According to DFT-PBEsol, a 2D form of CdCl2 (-0.8% biaxial strain in its plane) has an EA of 3.90 eV.

According to DFT-PBEsol, a 2D form of PtPdSe2S2 (+1.6% biaxial strain in its plane) has an EA of 4.56 eV.

At the PBE+D3(BJ) level, a sheet of CuAlI4 (+1% biaxial strain in its plane) shows an EA of 4.27 eV.

According to DFT-PBEsol, a 2D form of GeBi2Te4 has an EA of 4.23 eV.